formula, functional, remark, work of separation [J/m²]
Ti3O(0001) (P-31c)/GeSb2Te4(0001) (R-3m), r2SCAN+rVV10, this method failed a lab check: work of separation, 1.79